Simulation summary

1. rhombohedral InAgSe<sub>2</sub> (space group R-3m), -1% axial strain in the [11-20] direction: DFT (r2SCAN) (remark: doubtful: the cell may not be fully relaxed) N(E) within ~0.2 eV of E<sub>F</sub> 0.225 states/eV per atom
2. cubic NbFeF<sub>6</sub> (space group Fm-3m), ferromagnetic (311) sheets with alternating magnetization: DFT (PBEsol) mass per unit volume 3.418 g/cm^3, avg. NN distance r<sub>NN</sub> 1.964 angstrom
3. FeNi5Al2 (space group I4/mmm): DFT (r2SCAN) volume 11.2 A^3/atom
4. orthorhombic ScSrS<sub>2</sub> (space group Imma), ordered C2/m structure: hybrid DFT (HSE06) (remark: doubtful: it includes the strain energy of another functional's geometry) configurational energy (R-3m ordering taken as zero) 78.66 meV atom⁻¹
5. rhombohedral Zn<sub>6</sub>MgSe<sub>5</sub>Te<sub>2</sub> (space group R3m), under biaxial strain of -0.8% in the (0001) plane: DFT (r2SCAN) electron effective mass m* 0.13 m_0
6. monoclinic SBr<sub>3</sub> (space group Cm): HSE06+D3 volume 32.4 A^3/atom
7. monoclinic K<sub>4</sub>RbCsCl<sub>6</sub> (space group C2/m): DFT (LDA) electron effective mass m* 0.41 m_0
8. Cd2Al2SiGeO8F2 (space group C2), -1.6% uniaxial strain along [010]: DFT (PBEsol) energy difference ΔE with respect to the unstrained lattice 2.042 meV atom⁻¹, σ<sub>uniaxial</sub> (tensile > 0) -3.732 GPa
9. Mg2YSbO6 (space group R3): SevenNet-0 (machine-learned potential) volume 12.1 A^3/atom
10. monoclinic WMoSrS<sub>6</sub> (space group C2): DFT (r2SCAN) volume 23.8 A^3/atom
11. Ca2LaYCu2Se6 (space group Pm): hybrid DFT (HSE06) volume 25.1 A^3/atom
12. orthorhombic AlGa<sub>3</sub>N<sub>3</sub>P (space group Imm2), Cm atomic arrangement with 42% mixed pairs: DFT (r2SCAN) configurational energy (R3m ordering taken as zero) 25.85 meV atom⁻¹